Simulation summary

LDA (VWN) run on HgSnSe (Cmme), +2% (001) biaxial strain finished: theoretical band gap Eg = 0.00 eV
SG4 run on CsRbLi2Te2 (P4mm), on the lattice of CsRbLi2Se2 finished: total (electronic + ionic) dielectric constant = 7.4
PBEsol+D3(BJ) run on AgHg2InSeS3 (Cm) (remark: doubtful: it includes the strain energy of another functional's geometry) finished: ΔE_mix vs. Cm AgHg2InS4 and Cm AgHg2InSe4 = 1.143 meV atom⁻¹
hybrid DFT (HSE06) run on Cd3ZnTe3S (Pmm2), uniaxial strain ∥ [001]: -2% finished: theoretical band gap Eg = 1.32 eV
AM05 run on MgNaN (Ama2) finished: theoretical band gap Eg = 0.00 eV
DFT (r2SCAN) run on MgSbAs (Pna21) finished: theoretical band gap Eg = 0.88 eV
SOGGA11 run on FeRuSi2 (P4/mmm) finished: ΔE_mix vs. Pm-3m FeSi and Pm-3m RuSi = 31.89 meV atom⁻¹
DFT (r2SCAN) run on Mg2NiN2 (C2/m), +3% biaxial strain in the (001) plane (remark: without LO-TO splitting) finished: highest-frequency Γ mode without LO–TO splitting = 739 1/cm
DFT (LDA) run on MgTl (Pm-3m), at the lattice parameters of LiTl finished: N(E) within ~0.2 eV of EF = 0.283 states/eV per atom, average Fermi velocity = 17.43 10⁵ m/s
evGW0@PBEsol run on SrAg2Se2 (P-3m1) finished: theoretical lowest direct band-gap energy E_dir = 1.312 eV
DFT-PBEsol run on MgZrN2 (R-3m), at 15 GPa finished: isotropically averaged refractive index n(λ → ∞) = 3.009
DFT-PBEsol run on ordered InP0.5Sb0.5 (Cm) finished: enthalpy of formation = -0.11 eV atom⁻¹
hybrid DFT (HSE06) run on ScPt2Ag (P4/mmm) finished: volume = 16.8 Å3/atom
DFT (r2SCAN) run on rocksalt CaO, +1.6% strain along [110], no Poisson relaxation finished: E(ε) − E(0) = 2.405 meV atom⁻¹, σ_uniaxial (tensile > 0) = 3.442 GPa
GFN1-xTB (tight binding) run on B7N6Sb (R3m) finished: N(E) within ~0.4 eV of EF = 0.060 states/eV per atom
DFT-PBEsol run on PbSnF4 (Amm2) finished: volume = 17.2 Å3/atom
DFT (r2SCAN) run on LaTi2Ga4 (I4/mmm) finished: lattice parameter a = 6.902 Å, c lattice constant = 5.473 Å, volumetric mass density = 6.542 g/cm³, mean nearest-neighbour distance = 2.743 Å
DFT (r2SCAN) run on Sc4AsSb2Bi (P2/m), -2.4% biaxial strain in the (001) plane finished: lattice parameter a = 6.942 Å, lattice constant b = 4.002 Å, c lattice constant = 7.270 Å, volumetric mass density = 6.133 g/cm³, mean nearest-neighbour distance = 2.840 Å, shortest Sb–neighbor distance in the first coordination shell = 2.856 Å
DFT-PBEsol run on Mg3Pd3Zn2 (Immm) finished: volume = 15.2 Å3/atom
r2SCAN+D3(BJ)-ATM run on V2MoWO10 (P-4) (remark: not the ground state) finished: net magnetic moment μ = 0.14 μ_B/atom
N12-SX run on HfZrTi2Ni4Ge4 (Pm) finished: theoretical lowest direct band-gap energy E_dir = 0.820 eV
BEEF-vdW run on SnMgSe2 (P63mc), uniaxial strain ∥ [1-100]: +1.6% finished: theoretical band gap Eg = 1.15 eV
DFT-PBEsol run on BaAsO3 (Fm-3m) (remark: without LO-TO splitting) finished: highest-frequency Γ mode without LO–TO splitting = 555 1/cm
DFT-PBEsol run on SrMgCu2Ga2 (P-3m1) finished: enthalpy of formation = -0.30 eV atom⁻¹
AM05 run on Cd3BeN2O (P4/mmm) finished: N(E) within ~0.2 eV of EF = 0.095 states/eV per atom
DFT (LDA) run on CsTiO6Cl (P312) finished: theoretical band gap Eg = 1.16 eV
DFT-PBEsol run on Ti2RhPtPb2 (P-6m2), at the lattice parameters of Ti2RhPtAl2 finished: mean nearest-neighbour distance = 2.550 Å, mean distance between the lead site and the 11 closest atoms = 2.731 Å
ωB97X run on Sn2O3 (R-3), +2.4% biaxial strain in (0001), no Poisson relaxation finished: theoretical lowest direct band-gap energy E_dir = 7.685 eV
DFT (r2SCAN) run on HfTeH2 (Pmn21) finished: enthalpy of formation = -0.60 eV atom⁻¹
PET-OMAD-S+D3(BJ) (machine-learned potential) run on ordered WSe1.5Te0.5 (P-6m2) finished: enthalpy of formation = -0.42 eV atom⁻¹
DFT-PBEsol run on RbKLiTiOF5 (Imm2) finished: mh* (harmonic average over directions) = 3.017 m_e, Hill shear modulus = 22.38 GPa, Young's modulus (Voigt–Reuss–Hill average) = 57.81 GPa, ν_VRH = 0.292, longitudinal sound speed in the polycrystalline material = 4.600 km/s
DFT-PBEsol run on V2In (I4/mmm), -3% biaxial strain in the (001) plane (remark: without LO-TO splitting) finished: highest-frequency Γ mode without LO–TO splitting = 304 1/cm